Calculated properties

At the HISS level, CoRh2Pd12 (C2/m) (remark: doubtful: it includes the strain energy of another functional's geometry) shows an excess enthalpy over a mechanical mixture of R-3m RhPd4 and R-3m CoPd4 of -113.1 meV per atom.